Computed values

r²SCAN run on non-crystalline In-Ga oxide of metal composition In:Ga = 3:1, In atom (bonded to 5 O; 3.62 Å from the defect) at an O vacancy (charge +2; the missing O was bonded to 3 In; nearest metals In at 2.2 Å, In at 2.3 Å, In at 2.3 Å, In at 3.6 Å and In at 3.6 Å) (remark: such values missed their lab check, which had only other elements; a learned potential made the glass) finished: ¹¹⁵In NQCC (C_Q) = 183 MHz, quadrupolar asymmetry = 0.39
LAK on r2SCAN geometries run on amorphous 3:2:1 indium-gallium-zinc oxide, In atom (neighbours O at 2.13, 2.19, 2.20 and 2.30 Å; H at 1.77 Å; nearest metal Ga at 2.92 Å; 1.77 Å from the defect) at an O vacancy holding one H (charge -1; as H on metal; the missing O was bonded to 2 In and 1 Zn; nearest metals In at 2.0 Å, Zn at 2.3 Å, In at 2.5 Å, Ga at 2.8 Å and Ga at 3.4 Å) (remark: such values missed their lab check, which had only other elements; a learned potential made the glass; it may ionize in a larger cell; metals trap two of the electrons, and in HSE06 such forms are almost never as stable as charge +1) finished: ¹¹⁵In NQCC (C_Q) = -314 MHz, quadrupolar asymmetry = 0.14
r²SCAN run on amorphous In2O3, In atom (bonded to 5 O and 1 H; to 6 O without the defect; 2.29 Å from the defect) at an O vacancy holding two H (charge 0; as two H on metals; the missing O was bonded to 4 In; nearest metals In at 2.0 Å, In at 2.2 Å, In at 2.3 Å, In at 2.6 Å and In at 3.7 Å) (remark: such values missed their lab check, which had only other elements; a learned potential made the glass) finished: ¹¹⁵In NQCC (C_Q) = 265 MHz, quadrupolar asymmetry = 0.37
LAK on r2SCAN geometries run on amorphous 3:1:2 indium-gallium-zinc oxide, In atom (neighbours O at 2.05, 2.22, 2.33, 2.44 and 2.63 Å; H at 1.70 Å; nearest metal Zn at 3.05 Å; 1.7 Å from the defect) at interstitial H (charge -1; as H on metal; nearest metals In at 1.7 Å, Ga at 1.9 Å, Zn at 2.9 Å, Ga at 3.0 Å and Ga at 3.2 Å) (remark: such values missed their lab check, which had only other elements; a learned potential made the glass; usually not the lowest form at this charge) finished: ¹¹⁵In NQCC (C_Q) = -571 MHz, quadrupolar asymmetry = 0.28
r²SCAN run on non-crystalline In-Zn oxide of metal composition In:Zn = 2:1, In atom (bonded to 6 O; 2.66 Å from the defect) at interstitial H (charge +1; as a hydroxyl; nearest metals In at 2.4 Å, In at 2.7 Å, In at 2.8 Å, In at 2.9 Å and In at 3.3 Å) (remark: such values missed their lab check, which had only other elements; a learned potential made the glass; the sign means little, as η is near 1) finished: ¹¹⁵In NQCC (C_Q) = 189 MHz, quadrupolar asymmetry = 0.92
HSE06 on r2SCAN geometries run on underdense amorphous InGaZnO₄ of density 5.53 g/cm³, In atom (bonded to 4 O; 2.66 Å from the defect) at interstitial H (charge +1; as a hydroxyl; nearest metals Ga at 2.4 Å, In at 2.7 Å, Ga at 2.8 Å, Zn at 2.9 Å and In at 3.5 Å) (remark: such values missed their lab check, which had only other elements; a learned potential made the glass) finished: ¹¹⁵In NQCC (C_Q) = 259 MHz
r2SCAN with semicore states run on amorphous 2:1:1 indium-gallium-zinc oxide, In atom (bonded to 6 O at 2.11 to 2.46 Å), defect-free quenched configuration #6 (remark: such values missed their lab check, which had only other elements; a learned potential made the glass) finished: ¹¹⁵In NQCC (C_Q) = 242 MHz
HSE06 on r2SCAN geometries run on non-crystalline In-Zn oxide of metal composition In:Zn = 5:1, In atom (bonded to 5 O at 2.07 to 2.38 Å), defect-free quenched configuration #1 (remark: such values missed their lab check, which had only other elements; a learned potential made the glass) finished: ¹¹⁵In NQCC (C_Q) = -245 MHz
HSE06 on r2SCAN geometries run on amorphous 2:2:1 indium-gallium-zinc oxide, In atom (bonded to 5 O; to 6 O without the defect; 2.63 Å from the defect) at interstitial H (charge -1; as H on metal; nearest metals Zn at 1.6 Å, In at 2.3 Å, In at 2.6 Å, Ga at 3.4 Å and In at 3.6 Å) (remark: such values missed their lab check, which had only other elements; a learned potential made the glass; usually not the lowest form at this charge) finished: ¹¹⁵In NQCC (C_Q) = 233 MHz
HSE06 on r2SCAN geometries run on amorphous 10:1:1 indium-gallium-zinc oxide, In atom (neighbours O at 2.05, 2.15, 2.16 and 2.18 Å; H at 1.84 Å; nearest metal In at 3.21 Å; 1.84 Å from the defect) at interstitial H (charge -1; as H on metal; nearest metals In at 1.8 Å, In at 1.9 Å, Ga at 3.1 Å, Ga at 3.3 Å and In at 3.3 Å) (remark: such values missed their lab check, which had only other elements; a learned potential made the glass; usually not the lowest form at this charge; includes a lasting rearrangement of the glass) finished: ¹¹⁵In NQCC (C_Q) = 219 MHz, quadrupolar asymmetry = 0.82
HSE06 on r2SCAN geometries run on amorphous 4:1:1 indium-gallium-zinc oxide, In atom (bonded to 5 O; 3.85 Å from the defect) at interstitial H (charge -1; as H on metal; nearest metals In at 1.9 Å, In at 2.1 Å, In at 2.9 Å, In at 3.0 Å and Zn at 3.4 Å) (remark: such values missed their lab check, which had only other elements; a learned potential made the glass; usually not the lowest form at this charge) finished: ¹¹⁵In NQCC (C_Q) = -149 MHz
HSE06 on r2SCAN geometries run on amorphous 4:2:3 indium-gallium-zinc oxide, In atom (bonded to 5 O at 2.10 to 2.20 Å), defect-free quenched configuration #3 (remark: such values missed their lab check, which had only other elements; a learned potential made the glass) finished: ¹¹⁵In NQCC (C_Q) = 202 MHz